Calculated properties

A (11$\bar{2}$3)-oriented surface of Co$_{15}$Fe$_2$La$_2$ (R$\bar{3}$m) was studied in r2SCAN meta-GGA, where its specific surface energy equals 1.83 J/m2.

A (01$\bar{1}$2)-oriented surface of Sr$_2$CN$_2$F$_2$ (P$\bar{3}$m1) was studied in r²SCAN+rVV10, where its specific surface energy equals 0.65 J/m2.

A (101)-oriented surface of tetragonal Fe$_2$B was studied in r2SCAN meta-GGA, where its specific surface energy equals 2.63 J/m2.

Within r2SCAN meta-GGA, a (01$\bar{1}$2)-oriented surface of AlFeLiH$_6$ (R3) (non-spin-polarized) (remark: may be polar) is found to have a specific surface energy of 0.99 J/m2.

A (10$\bar{1}$1)-oriented surface of Ti$_3$SiC$_2$ (P6$_3$/mmc) was studied in r2SCAN meta-GGA, where its specific surface energy equals 2.32 J/m2.

Within r2SCAN meta-GGA, a (110)-oriented surface of TaYSr$_2$O$_6$ (I4/m) is found to have a specific surface energy of 1.14 J/m2.

A (10$\bar{1}$4)-oriented surface of RhBO$_3$ (R$\bar{3}$c) was studied in r2SCAN meta-GGA, where its specific surface energy equals 1.40 J/m2.

Within r2SCAN meta-GGA, a (10$\bar{1}$0)-oriented surface of GaFe$_8$Ta$_3$ (P3m1) is found to have a specific surface energy of 2.56 J/m2.

The (210) surface of POClF2 (Pnma) was studied in r²SCAN+rVV10, where its specific surface energy equals 0.12 J/m2.

Within r2SCAN meta-GGA, a (101)-oriented surface of V$_2$ScO$_4$ (I4$_1$/amd) is found to have a specific surface energy of 1.88 J/m2.

The (10-14) surface of Rh2O3 (R-3c) was studied in r2SCAN meta-GGA, where its specific surface energy equals 1.94 J/m2.

Within r2SCAN meta-GGA, the (100) surface of HoCd4 (Imma) is found to have a specific surface energy of 0.83 J/m2.

Within r2SCAN meta-GGA, a (114)-oriented surface of Al$_5$Ni$_2$Hf (I4/mmm) (non-spin-polarized) is found to have a specific surface energy of 1.74 J/m2.

A (01$\bar{1}$1)-oriented surface of Au$_{17}$Ca$_2$ (R$\bar{3}$m) was studied in r2SCAN meta-GGA, where its specific surface energy equals 0.83 J/m2.

Within r2SCAN meta-GGA, a (102)-oriented surface of Cd$_3$Ni (P4$_2$/mnm) (non-spin-polarized) is found to have a specific surface energy of 0.98 J/m2.

Within r2SCAN meta-GGA, a (112)-oriented surface of scheelite-type ScLiF$_4$ is found to have a specific surface energy of 0.54 J/m2.

Within r2SCAN meta-GGA, a (001)-oriented surface of KBPO$_4$F (Cc) is found to have a specific surface energy of 0.45 J/m2.

A (010)-oriented surface of CdCu$_2$GeTe$_2$Se$_2$ (Fmm2) was studied in r2SCAN meta-GGA, where its specific surface energy equals 0.40 J/m2.

Within r2SCAN meta-GGA, a (0001)-oriented surface of Ir$_3$Si$_2$ (P$\bar{3}$m1) is found to have a specific surface energy of 2.21 J/m2.

Within r²SCAN+rVV10, a (112)-oriented surface of scheelite-type CaSeO$_4$ is found to have a specific surface energy of 0.78 J/m2.

A (20$\bar{1}$)-oriented surface of KCl$_5$ (Cm) was studied in r²SCAN+rVV10, where its specific surface energy equals 0.18 J/m2.

Within r2SCAN meta-GGA, a (33$\bar{1}$)-oriented surface of Ti$_3$CO (C2/c) is found to have a specific surface energy of 1.74 J/m2.

Within r2SCAN meta-GGA, the (001) surface of Cs2Se (Pnma) is found to have a specific surface energy of 0.19 J/m2.

A (331)-oriented surface of MnCd$_3$S$_4$ (P$\bar{4}$3m) was studied in r2SCAN meta-GGA (remark: may be polar), where its specific surface energy equals 0.63 J/m2.

Within r²SCAN+rVV10, the (203) surface of In5SnSb3Te (P1) is found to have a specific surface energy of 0.53 J/m2.

A (100)-oriented surface of Sn$_3$S$_4$ (C2/m) was studied in r²SCAN+rVV10 (remark: perhaps lowered by a distortion), where its specific surface energy equals 0.26 J/m2.

The (201) surface of L10 CuAu (P4/mmm) was studied in r2SCAN meta-GGA, where its specific surface energy equals 1.26 J/m2.

Within DFT (PBEsol), a (121)-oriented surface of Au$_3$Ag$_2$ (P4/m) is found to have a specific surface energy of 1.02 J/m2.

Within r2SCAN meta-GGA, a (110)-oriented surface of half-Heusler BiPdPr is found to have a specific surface energy of 1.05 J/m2.

The (0001) surface of Nb5N6 (P63/mcm) was studied in r2SCAN meta-GGA, where its specific surface energy equals 2.26 J/m2.

A (110)-oriented surface of SnCo (P2$_1$3) (non-spin-polarized) was studied in DFT (PBEsol), where its specific surface energy equals 1.24 J/m2.

Within r2SCAN meta-GGA, a (112)-oriented surface of RhNi$_2$Y$_6$ (Immm) (non-spin-polarized) is found to have a specific surface energy of 1.15 J/m2.